Computed values

When LuPtAs [P$\bar{6}$m2] is calculated with r²SCAN, the magnetization M is 0.0 μB/atom. When Cu$_{7}$Ge [Fm$\bar{3}$m] is calculated with r²SCAN, the magnetization M is 0.0 μB/atom. We ran r²SCAN on Ti$_{3}$N$_{4}$ [P$\bar{3}$m1] and found that its magnetization M is 0.0 μB/atom. When GdAg$_{7}$GaV$_{7}$F$_{48}$ [Cm] is calculated with r²SCAN (remark: the magnetic order is undecided), the magnetization M is 0.1 μB/atom. When Na$_{2}$LiBiO$_{4}$ [P2/c] is calculated with r²SCAN+rVV10, the magnetization M is 0.0 μB/atom. When Ba2SrO2(O2) [P4/nmm] is calculated with r²SCAN, the magnetization M is 0.0 μB/atom. We ran r²SCAN+U on Ni5OF8 [P-1] and found that its magnetization M is 0.0 μB/atom. We ran HSE on AgAlGeS$_{4}$ [Pc] and found that its magnetization M is 0.0 μB/atom.